First-principles data

Calculations on Cr-site Ir in A15 Cr3Si (1 of 24 replaced) with PBEsol yield a density of states within about 0.4 eV of the Fermi energy of 0.742 states/eV per atom.
Calculations on the (110) surface of Ni2Cu (C2/c) (10.7 Å film) with HSE06 (remark: doubtful) yield a work function of 4.11 eV.
Calculations on Zn4Hg3Te7 (Cm, monoclinic) with r2SCAN yield a cell length a of 19.50 Å, a cell length b of 4.450 Å, a c of 10.91 Å and a lattice angle β of the conventional cell of 112.1 °.
With r2SCAN, we obtain for AgNb5 (P2/m, monoclinic) a cell length a of 4.673 Å, a cell length b of 3.377 Å, a c of 7.156 Å, a crystal density of 8.902 g/cm³, a ⟨dNN⟩ of 2.798 Å and a mean interatomic distance between silver and its 14 nearest neighbouring atoms of 3.049 Å.
Calculations on a neutral Au-on-Al antisite (site 2 of 3) in La2Au3AgAl4 (P-4m2) (30-atom cell) with PBEsol yield a density of states within about 0.4 eV of the Fermi energy of 0.585 states/eV per atom.
With r2SCAN, we obtain for a neutral Sr vacancy in Al3SrSi (I4mm, tetragonal) (calculated in a cell of 45 atoms) a density of states within about 0.4 eV of the Fermi energy of 0.314 states/eV per atom.
With PBEsol, we obtain for a sheet of Pt3TeS4Se (remark: doubtful) an ionization energy of 5.44 eV.
Calculations on Ga4Au3PdY2 (P-4m2, tetragonal) with PBEsol yield a density of states within about 0.4 eV of the Fermi energy of 0.480 states/eV per atom.
With HSE06+D3(BJ), we obtain for Ga-site B in beta-GaS (1 of 16 replaced) (remark: doubtful: it includes the strain energy of another functional's geometry) a ΔE_sub of 1.57 eV.
With r2SCAN, we obtain for a (100)-oriented Al2Mo2Ti surface (P4/mbm, tetragonal) (13.5 Å thick layer) a ⟨dNN⟩ of 2.538 Å, a separation of the film's two opposite outermost atomic planes of 12.27 Å and a minimum distance between any two atoms of 2.462 Å.
With HSE06, we obtain for the (100) surface of K2TlPO4 (Imm2) (14.2 Å film) a surface formation energy of 0.40 J/m^2.
With WC, we obtain for a (100)-oriented Sb4SeTe5 surface (Imm2, orthorhombic) (8.7 Å thick layer) a work function of 4.18 eV.